PBE+D3(BJ) predicts that BiSbI6 (R3) has a harmonic average of the effective mass of holes over crystal directions of 1.338 mₑ, a Hill shear modulus of 7.02 GPa, a Hill Young's modulus EH of 17.62 GPa, a c11 of 25.39 GPa and a c12 of 7.86 GPa.

DFT-PBE gives a tin-on-lead substitution (SnPb) in clausthalite (PbSe) (1 in 16) a calculated highest occupied to lowest unoccupied eigenvalue gap of 0.156 eV.

DFT-PBEsol predicts that neutral interstitial arsenic (As_i) in InGaAs2 (P-4m2) (24-atom cell) has a calculated highest occupied to lowest unoccupied eigenvalue gap of 0.000 eV.

PBE+D3(BJ) predicts that Ta substituting for Nb in NbMoS4 (P-6m2) (1 in 4) has a DOS near EF (about ±0.4 eV) of 0.351 states/eV per atom.

PBE+D3(BJ) predicts that Sb4Se5S (Pmn21) has a volume of 26.0 A^3/atom.

DFT (LDA) predicts that the (110) face of B2 CoFe (7.9 Å film) has a DOS near EF (about ±0.2 eV) of 0.754 states/eV per atom and a maximum local spin moment of 2.870 μ_B.

PW91 gives PdSeS (P21/c) a calculated highest occupied to lowest unoccupied eigenvalue gap of 0.000 eV.

DFT-PBEsol gives the (100) face of Zr2SiGe (Pmn21) (11.5 Å film) a surface formation energy of 1.89 J/m^2.

DFT-PBEsol gives the (11-20) face of CdMgTe2 (P3m1) (6.9 Å film) a CBM depth below vacuum of 3.45 eV.

DFT-PBEsol predicts that the (010) face of In4AlAs2Sb3 (Cm) (8.9 Å film) has an average nearest-neighbor distance of 2.624 Å, a distance between the top and bottom atomic planes of the slab of 7.513 Å and a closest atom–atom distance of 2.436 Å.

DFT (LDA) predicts that Si2CGe (Pmn21) has a DOS near EF (about ±0.4 eV) of 0.129 states/eV per atom.

r2SCAN+D3(BJ)-ATM gives the (100) face of ZrAgZnC2 (I-4m2) (6.1 Å film) (remark: doubtful) a DOS near EF (about ±0.2 eV) of 0.083 states/eV per atom.